Computed values

1. clean (0001) surface of cobalt, surface Co atom (bonded to 9 Co, and to O and Mo of the adsorbate; 0.1 Å below the adsorbate-free surface's top heavy atom) beside the adsorbed product of the step MoO2Cl* → MoO2* + Cl* (earlier: MoO2Cl2 dissociates at its bond to Cl), coverage 1.19 per nm²: RPBE ΔSCF on r2SCAN+rVV10 geometries (remark: its lab check passed, but had no case like this; its calibration, in a metal, may not carry over; the product may have lower forms; about the mean of a spin-split line) Co 2p3/2 binding energy (referenced to the Fermi level, calibrated to one measured line) 778.21 eV